1. orthorhombic Tl$_2$HgSe$_2$ (#55): LDA ΔE$_f$ -0.3 eV atom⁻¹
2. tetragonal MoNi$_2$Zn (#123): r²SCAN ΔE$_f$ -0.1 eV atom⁻¹
3. tetragonal SrScSn (#129): MS1 (remark: doubtful: it includes the strain energy of another functional's geometry) ΔE$_f$ -0.6 eV atom⁻¹
4. MgScZnIn (F-43m): GGA-PBEsol ΔE$_f$ -0.3 eV atom⁻¹